According to SCAN+rVV10, Ru5Ta2As (Pbam, No. 55) (remark: doubtful: it includes the strain energy of another functional's geometry) has an enthalpy of formation of -0.4 eV/atom.
At the DFT-r2SCAN level, RhNb5Ta4 (P4/mmm, No. 123) shows an enthalpy of formation of -0.1 eV/atom.
At the r2SCAN+SOC level, GaGe2Sb (I-42d, No. 122) (remark: doubtful: it includes the strain energy of another functional's geometry) shows an enthalpy of formation of 0.0 eV/atom.
According to DFT-HSE06, NbV2W3Mo6 (Cmmm) (remark: doubtful: it includes the strain energy of another functional's geometry) has an enthalpy of formation of -0.1 eV/atom.
At the PET-MAD-S 1.6 (machine-learned potential) level, GaPd2Sc (P6_3/mmc, No. 194) shows an enthalpy of formation of -0.9 eV/atom.
According to optB88-vdW, FeNb6As2 (P-62m, No. 189) (remark: doubtful: it includes the strain energy of another functional's geometry) has an enthalpy of formation of -0.3 eV/atom.
According to DFT-r2SCAN, PdCu2Pt3Rh3Ti3 (P-1, No. 2) has an enthalpy of formation of -0.7 eV/atom.
According to DFT (LDA), InBaTeO6 (P312, No. 149) (remark: doubtful: it includes the strain energy of another functional's geometry) has an enthalpy of formation of -1.9 eV/atom.